[DFT (r2SCAN)] Ta4Li2O11 (R-3c, No. 167): depth of the self-trapped electron's level = 0.88 eV, electron self-trapping energy = 0.08 eV
[DFT (r2SCAN)] Gd2Zn (I4/mmm), (103) surface: work function = 3.42 eV
[G₀W₀@r²SCAN] LaPSe4 (P21/m): calculated band gap by G0W0 = 2.29 eV
[BEEF-vdW, on RPBE's structures] Co3P (I-4), (110) surface: adsorption energy of O by BEEF-vdW = 0.72 eV